Calculated properties

Task: estimate the TASK result for substitutional N on the Si site with added H near the HfO2/Si(001) interface (8.2 Å deep in Si, interface 2, bottom Si(001)/HfO2 interface) (remark: one site in one model; shallow levels aren't counted; the passivant doesn't stay bonded at the defect).
Answer: stable charge q for E_V ≤ E_F ≤ E_C of Si 0.00 e

Task: estimate the r2SCAN+rVV10 + transition-state theory with a kT/h prefactor result for an O vacancy near the interface of an amorphous Al2O3 layer on a MoS2 monolayer (2.1 Å into the amorphous Al2O3 from interface 1, total charge +1, reaction: H in the O vacancy → the vacancy + H on a nearby anion) (remark: one path at one site in one model; an end point may not be fully relaxed; may include a change elsewhere in the stack; the path dips below its start; not checked against measurements).
Answer: log10 of the forward rate constant (s⁻¹) from the ZPE-corrected barrier at 125 °C -16.4 and log10 of the forward rate constant (s⁻¹) from the ZPE-corrected barrier at 400 °C -4.2

Q: What does harmonic transition-state theory on RPBE//rev-vdW-DF2 give for the reaction MoCl5* → MoCl4* + Cl* on Si-terminated Mo3Si(110) precovered with 5.9 CH3 per nm² (1.35 nm² cell) (remark: the layer rearranges into a higher form than its reference, and a lower one may exist; may be too fast, as any rise to the separated fragments isn't counted; the reactant is unbound in this method, so this means little)?
A: The log10(k_f/s⁻¹) at 200 °C is 8.4, the log10(k_f/s⁻¹) at 300 °C is 9.2 and the log10(k_f/s⁻¹) at 400 °C is 9.8.

Q: What does RPBE at r2SCAN's lattice give for the C(O)–Mg(Zr) complex in monoclinic zirconia (space group P21/c) (charge -2, at a 3-fold site of O, C1 symmetry, local vibrational mode: the only one) (remark: its lab check passed, but had no case like this; may lie within the host's longitudinal optical band)?
A: The harmonic vibrational frequency is 807 cm^-1.